Computed values

When Ca2Tl2In2N [P-3m1] is calculated with r²SCAN, the surface energy of the most stable facet and termination is 0.17 J/m² and the WF of the most easily formed facet in its most stable termination is 3.65 eV.

When trigonal YGa3Te6 (yttrium gallium telluride) [P-31c] is calculated with r²SCAN+rVV10, the theoretical density is 4.41 g/cm3, the ΔE vs. competing phases is 50 meV/atom and the cohesive energy is 3.50 eV per atom.